| Compound | Symmetry | System | Theory | Result |
|---|---|---|---|---|
| Ge2Si | P-3m1 | neutral Li interstitial, 24-atom cell, Ge-rich | r2SCAN+rVV10 | formation energy 0.38 eV |
| Be2H3BO5 | P1 | sheet, 2 layers | r2SCAN+D3(BJ) | height between the outermost atoms 10.59 Å; mean spacing of the layers 5.283 Å |
| Cl4 Cr1 Rb2 | I4/mmm | (1 0 0)-oriented surface, 5.0 Å film | HSE12s | largest spin moment on one atom 3.627 μB |
| Mn1 Rh6 Ti5 | P2/m | - | LDA | density of states within about 0.4 eV of the Fermi level 0.989 states/eV per atom; spin polarisation near the Fermi level -10.82 %; largest spin moment on one atom 3.482 μB |